DFT results

monoclinic H4BIO4 in #4 by r²SCAN+D4 -> field gradient Vzz at I 198.91 10²¹ V/m², asymmetry η of the gradient at I 0.01, frequency of ¹²⁷I's highest NQR line 992.7 MHz
tetragonal CsAuI3 perovskite by r²SCAN+rVV10 -> field gradient Vzz at I 81.88 10²¹ V/m², asymmetry η of the gradient at I 0.06, frequency of ¹²⁷I's highest NQR line 408.4 MHz
CsIF2 in R-3m by r²SCAN+rVV10 -> field gradient Vzz at I 201.15 10²¹ V/m², asymmetry η of the gradient at I 0.00, frequency of ¹²⁷I's highest NQR line 1003.9 MHz
monoclinic C2H2I2 in #14 by r²SCAN+rVV10 -> field gradient Vzz at I 106.67 10²¹ V/m², asymmetry η of the gradient at I 0.11, frequency of ¹²⁷I's highest NQR line 531.0 MHz
monoclinic XeIBr in #14 by r²SCAN+rVV10 -> field gradient Vzz at I 167.06 10²¹ V/m², asymmetry η of the gradient at I 0.11, frequency of ¹²⁷I's highest NQR line 831.8 MHz
tetragonal CsICl4 in #140 by r2SCAN meta-GGA -> field gradient Vzz at I -182.96 10²¹ V/m², asymmetry η of the gradient at I 0.01, frequency of ¹²⁷I's highest NQR line 913.1 MHz
SnIBr in Pnma by r2SCAN meta-GGA -> field gradient Vzz at I -31.86 10²¹ V/m², asymmetry η of the gradient at I 0.00, frequency of ¹²⁷I's highest NQR line 159.0 MHz
AuI2Br in I4/mcm by r²SCAN+rVV10 -> field gradient Vzz at I 99.23 10²¹ V/m², asymmetry η of the gradient at I 0.28, frequency of ¹²⁷I's highest NQR line 487.8 MHz